r²SCAN+rVV10 run on AlN(10-10) with OH and H coadsorbed one per site on all first-layer Al and N atoms respectively, gain peak (mostly the O-H stretch of weakly hydrogen-bonded OH bonded to Al) in the infrared difference spectrum (after less before, reacting groups only, field normal to the surface, 20 cm-1 line width) of the step O-H* + Hf(NMe2)4 → O-Hf(NMe2)3* + HNMe2, cell area 0.9 nm² (remark: noisy force constants; the product may have lower forms) finished: harmonic normal-mode frequency = 3802 cm⁻¹